crystal & space group & method & r2SCAN λ⟨ω²⟩ with spin-orbit correction where applied [meV²] & electron-phonon-coupling-weighted log-average phonon energy [meV] \\
\hline
Cu4Ge & I4/m & r²SCAN & 83 & 14.7 \\